Task: estimate the HSEsol result for Cs₁₂Pb₁₁SnBr₂₄Cl₁₂ (C2/m).
Answer: ΔHf -1.46 eV/atom